Compound  Symmetry  Theory  Interchain binding energy [meV/Å]
bismuth monobromide  C2/m  rev-vdW-DF2  227